DFT results

r²SCAN predicts that a Ga atom (bonded to 3 O and 1 H; to 4 O without the defect; 1.84 Å from the defect) at an O vacancy holding two H (charge +2; as one H on metal and a hydroxyl; the missing O was bonded to 3 Ga; nearest metals Ga at 1.8 Å, Ga at 1.9 Å, Ga at 2.2 Å, Ga at 3.4 Å and Ga at 3.7 Å) in amorphous ternary oxide containing gallium and zinc in a mole ratio of 5 to 1 (remark: such values missed their lab check; a learned potential made the glass) has a C_Q (e²qQ/h) of ⁷¹Ga of 47.1 MHz and an asymmetry parameter η of the electric field gradient tensor of 0.48. LAK on r2SCAN geometries gives a Ga atom (bonded to 5 O; 3.55 Å from the defect) at an O vacancy (charge +2; the missing O was bonded to 2 In and 1 Zn; nearest metals In at 2.2 Å, In at 2.5 Å, Zn at 2.7 Å, Ga at 3.4 Å and Ga at 3.5 Å) in a-In–Ga–Zn–O with cation ratio In:Ga:Zn = 1:3:2 (remark: such values missed their lab check; a learned potential made the glass; includes a lasting rearrangement of the glass; the sign means little, as η is near 1) a C_Q (e²qQ/h) of ⁷¹Ga of -18.3 MHz. LAK on r2SCAN geometries predicts that a Ga atom (bonded to 4 O; 3.80 Å from the defect) at interstitial H (charge -1; as H on metal; nearest metals Zn at 1.7 Å, Zn at 1.7 Å, Ga at 3.3 Å, Zn at 3.5 Å and In at 3.7 Å) in reduced-density amorphous InGaZnO$_{4}$ (ρ = 5.53 g cm⁻³) (remark: such values missed their lab check; a learned potential made the glass; usually not the lowest form at this charge) has a C_Q (e²qQ/h) of ⁷¹Ga of -11.1 MHz. r²SCAN gives a Ga atom (bonded to 4 O; 2.00 Å from the defect) at an O vacancy (charge +2; the missing O was bonded to 3 Ga; nearest metals Ga at 2.0 Å, Ga at 2.1 Å, Ga at 2.2 Å, Ga at 2.9 Å and Ga at 3.5 Å) in a-In–Ga–Zn–O with cation ratio In:Ga:Zn = 1:4:1 (remark: such values missed their lab check; a learned potential made the glass; includes a lasting rearrangement of the glass) a C_Q (e²qQ/h) of ⁷¹Ga of 25.5 MHz and an asymmetry parameter η of the electric field gradient tensor of 0.67. r²SCAN predicts that a Ga atom (bonded to 4 O; 3.78 Å from the defect) at an O vacancy holding two H (charge 0; as two H on metals; the missing O was bonded to 3 Ga; nearest metals Ga at 1.9 Å, Ga at 2.0 Å, Ga at 2.4 Å, Ga at 3.3 Å and Ga at 3.4 Å) in amorphous ternary oxide containing gallium and zinc in a mole ratio of 2 to 1 (remark: such values missed their lab check; a learned potential made the glass) has a C_Q (e²qQ/h) of ⁷¹Ga of 28.3 MHz and an asymmetry parameter η of the electric field gradient tensor of 0.41. HSE06 on r2SCAN geometries gives a Ga atom (bonded to 5 O; 2.70 Å from the defect) at interstitial H (charge -1; as a hydroxyl; nearest metals Zn at 2.3 Å, Zn at 2.4 Å, Ga at 2.7 Å, Zn at 2.7 Å and Ga at 2.7 Å) in a-In–Ga–Zn–O with cation ratio In:Ga:Zn = 2:2:1 (remark: such values missed their lab check; a learned potential made the glass; the structure isn't a minimum in HSE06; metals trap two of the electrons, and in HSE06 such forms are almost never as stable as charge +1; the sign means little, as η is near 1) a C_Q (e²qQ/h) of ⁷¹Ga of -22.1 MHz. LAK on r2SCAN geometries gives a Ga atom (bonded to 4 O; 3.75 Å from the defect) at an O vacancy holding one H (charge -1; as H on metal; the missing O was bonded to 2 In and 1 Zn; nearest metals In at 2.0 Å, Zn at 2.3 Å, In at 2.5 Å, Ga at 2.8 Å and Ga at 3.4 Å) in a-In–Ga–Zn–O with cation ratio In:Ga:Zn = 3:2:1 (remark: such values missed their lab check; a learned potential made the glass; it may ionize in a larger cell; metals trap two of the electrons, and in HSE06 such forms are almost never as stable as charge +1) a C_Q (e²qQ/h) of ⁷¹Ga of 29.4 MHz. HSE06 on r2SCAN geometries gives a Ga atom (bonded to 5 O; 3.76 Å from the defect) at interstitial H (charge -1; as H on metal; nearest metals Ga at 1.6 Å, Ga at 2.6 Å, Ga at 3.1 Å, Ga at 3.2 Å and Ga at 3.3 Å) in amorphous ternary oxide containing indium and gallium in a mole ratio of 1 to 5 (remark: such values missed their lab check; a learned potential made the glass; usually not the lowest form at this charge) a C_Q (e²qQ/h) of ⁷¹Ga of 18.8 MHz. r²SCAN gives a Ga atom (bonded to 5 O at 1.85 to 2.02 Å) (the 3rd highest in coupling of 3 such) in amorphous Ga2O3 (defect-free, quenched sample 2) (remark: such values missed their lab check; a learned potential made the glass) a C_Q (e²qQ/h) of ⁷¹Ga of -15.4 MHz and an asymmetry parameter η of the electric field gradient tensor of 0.17. LAK on r2SCAN geometries gives a Ga atom (bonded to 5 O and 1 H; to 5 O without the defect; 1.84 Å from the defect) at an O vacancy holding one H (charge -1; as H on metal; the missing O was bonded to 2 In and 2 Ga; nearest metals Ga at 1.9 Å, Ga at 2.4 Å, In at 2.5 Å, In at 2.6 Å and In at 2.7 Å) in amorphous ternary oxide containing indium and gallium in a mole ratio of 1 to 2 (remark: such values missed their lab check; a learned potential made the glass; metals trap two of the electrons, and in HSE06 such forms are almost never as stable as charge +1) a C_Q (e²qQ/h) of ⁷¹Ga of -14.0 MHz. LAK on r2SCAN geometries predicts that a Ga atom (with a share of the trapped electrons; neighbours O at 1.85 and 1.86 Å; nearest metal In at 2.90 Å; 2.86 Å from the defect) at an O vacancy holding one H (charge -1; as H on metal; the missing O was bonded to 3 In; nearest metals In at 2.1 Å, In at 2.2 Å, In at 2.4 Å, Ga at 2.9 Å and In at 3.5 Å) in a-In–Ga–Zn–O with cation ratio In:Ga:Zn = 10:1:1 (remark: such values missed their lab check; a learned potential made the glass; it may ionize in a larger cell; metals trap two of the electrons, and in HSE06 such forms are almost never as stable as charge +1; includes a lasting rearrangement of the glass) has a C_Q (e²qQ/h) of ⁷¹Ga of 53.3 MHz and an asymmetry parameter η of the electric field gradient tensor of 0.05. HSE06 on r2SCAN geometries predicts that a Ga atom (bonded to 4 O; 3.66 Å from the defect) at interstitial H (charge -1; as a hydroxyl; nearest metals Zn at 2.5 Å, Zn at 2.5 Å, Zn at 2.5 Å, Ga at 3.2 Å and Ga at 3.2 Å) in a-In–Ga–Zn–O with cation ratio In:Ga:Zn = 1:2:1 (remark: such values missed their lab check; a learned potential made the glass; metals trap two of the electrons, and in HSE06 such forms are almost never as stable as charge +1; includes a lasting rearrangement of the glass) has a C_Q (e²qQ/h) of ⁷¹Ga of 14.0 MHz.